{"formula": "Ni2RuZn", "sg": "P4/mmm", "xc": "r²SCAN", "elastic constant (C11) [GPa]": 353, "elastic constant (C12) [GPa]": 96.2, "elastic constant (C13) [GPa]": 176, "elastic constant (C33) [GPa]": 256, "elastic constant (C44) [GPa]": 137, "elastic constant (C66) [GPa]": 83.1}
{"formula": "KLaGeSe4", "sg": "P2_1", "xc": "r2SCAN+rVV10", "elastic constant (C46) [GPa]": 0.0}
{"formula": "Mg2Pd3P2 (magnesium palladium phosphide)", "sg": "C2/m", "xc": "r²SCAN", "elastic constant (C44) [GPa]": 29.3, "elastic constant (C55) [GPa]": 42.2, "elastic constant (C66) [GPa]": 39.8, "elastic constant (C15) [GPa]": -3.1, "elastic constant (C25) [GPa]": 4.0, "elastic constant (C35) [GPa]": 33.7}
{"formula": "Nd2MgSnO6 (neodymium magnesium tin oxide)", "sg": "P2_1/c", "xc": "r²SCAN", "elastic constant (C44) [GPa]": 104, "elastic constant (C55) [GPa]": 84.6, "elastic constant (C66) [GPa]": 74.4, "elastic constant (C15) [GPa]": 1.5, "elastic constant (C25) [GPa]": 1.3, "elastic constant (C35) [GPa]": -2.1}
{"formula": "YRhCuGe2", "sg": "I-4m2", "xc": "r²SCAN", "elastic constant (C11) [GPa]": 183, "elastic constant (C12) [GPa]": 73.5, "elastic constant (C13) [GPa]": 109, "elastic constant (C33) [GPa]": 192, "elastic constant (C44) [GPa]": 55.4, "elastic constant (C66) [GPa]": 33.8}
{"formula": "ScHfIn2 intermetallic", "sg": "P4/mmm", "xc": "r²SCAN", "elastic constant (C11) [GPa]": 153, "elastic constant (C12) [GPa]": 47.7, "elastic constant (C13) [GPa]": 62.8, "elastic constant (C33) [GPa]": 139, "elastic constant (C44) [GPa]": 71.2, "elastic constant (C66) [GPa]": 43.4}
{"formula": "MnPd4Pt", "sg": "P2/m", "xc": "r²SCAN", "elastic constant (C11) [GPa]": 274, "elastic constant (C12) [GPa]": 144, "elastic constant (C13) [GPa]": 130, "elastic constant (C22) [GPa]": 270, "elastic constant (C23) [GPa]": 122, "elastic constant (C33) [GPa]": 304}
{"formula": "Ba2Bi2S5", "sg": "C2/m", "xc": "r2SCAN+rVV10", "elastic constant (C11) [GPa]": 79.7, "elastic constant (C12) [GPa]": 37.1, "elastic constant (C13) [GPa]": 39.7, "elastic constant (C22) [GPa]": 106, "elastic constant (C23) [GPa]": 38.7, "elastic constant (C33) [GPa]": 69.7}
{"formula": "SrSbO3", "sg": "P21/c", "xc": "r²SCAN", "elastic constant (C11) [GPa]": 209, "elastic constant (C12) [GPa]": 116, "elastic constant (C13) [GPa]": 95.6, "elastic constant (C22) [GPa]": 208, "elastic constant (C23) [GPa]": 89.9, "elastic constant (C33) [GPa]": 228}
{"formula": "Ag3ZnF6 (silver zinc fluoride)", "sg": "P2_1/c", "xc": "r²SCAN", "elastic constant (C46) [GPa]": 7.1}
{"formula": "PrRhIn intermetallic", "sg": "P-62m", "xc": "r²SCAN", "elastic constant (C11) [GPa]": 130, "elastic constant (C12) [GPa]": 74.9, "elastic constant (C13) [GPa]": 81.9, "elastic constant (C33) [GPa]": 125, "elastic constant (C44) [GPa]": 44.5}
{"formula": "LaMn2Si2B", "sg": "P4/mmm", "xc": "r²SCAN", "elastic constant (C11) [GPa]": 246, "elastic constant (C12) [GPa]": 46.1, "elastic constant (C13) [GPa]": 45.1, "elastic constant (C33) [GPa]": 230, "elastic constant (C44) [GPa]": 81.1, "elastic constant (C66) [GPa]": 82.8}
{"formula": "TiW2Si6 (titanium tungsten silicide)", "sg": "C222", "xc": "r²SCAN", "elastic constant (C11) [GPa]": 388, "elastic constant (C12) [GPa]": 70.2, "elastic constant (C13) [GPa]": 116, "elastic constant (C22) [GPa]": 419, "elastic constant (C23) [GPa]": 100, "elastic constant (C33) [GPa]": 486}
{"formula": "Ti2Mn2CoRhGe2", "sg": "P-4m2", "xc": "r²SCAN", "elastic constant (C11) [GPa]": 389, "elastic constant (C12) [GPa]": 134, "elastic constant (C13) [GPa]": 142, "elastic constant (C33) [GPa]": 386, "elastic constant (C44) [GPa]": 128, "elastic constant (C66) [GPa]": 122}
{"formula": "Mg2Pd2In3 intermetallic", "sg": "C2/m", "xc": "r²SCAN", "elastic constant (C44) [GPa]": 41.3, "elastic constant (C55) [GPa]": 32.9, "elastic constant (C66) [GPa]": 21.3, "elastic constant (C15) [GPa]": -4.1, "elastic constant (C25) [GPa]": 2.1, "elastic constant (C35) [GPa]": 22.0}
{"formula": "TaV5Pt2 intermetallic", "sg": "P-4m2", "xc": "r²SCAN", "elastic constant (C11) [GPa]": 416, "elastic constant (C12) [GPa]": 101, "elastic constant (C13) [GPa]": 113, "elastic constant (C33) [GPa]": 398, "elastic constant (C44) [GPa]": 87.9, "elastic constant (C66) [GPa]": 97.1}